Simulation summary

According to DFT-HSE06, Cl on O's site next to Si on Zr's site in monoclinic ZrO2 in P21/c (in its lowest form at each charge) (remark: not checked against measurements) has a lowest principal value of the elastic dipole (positive if it expands the crystal) (charge +1, Fermi level at the valence band top) of -7.3 eV, a middle principal value of the elastic dipole (positive if it expands the crystal) (charge +1, Fermi level at the valence band top) of -0.3 eV and a highest principal value of the elastic dipole (positive if it expands the crystal) (charge +1, Fermi level at the valence band top) of 17.6 eV.